DFT results

Formula & Symmetry & Functional & Remark & Result \\
\hline
L12 TiAl₃ & Pm3̄m & MN15-L & - & D(E) averaged from about 0.2 eV below to about 0.2 eV above EF 0.538 states/eV per atom; avg. Fermi velocity vF 5.507 10⁵ m/s \\
In₈Pb₃ & C2/m & PET-OMAD-S (machine-learned potential) & doubtful: it relaxed to a cell whose proportions differ from the given one's by over 8% & bulk modulus 41 GPa \\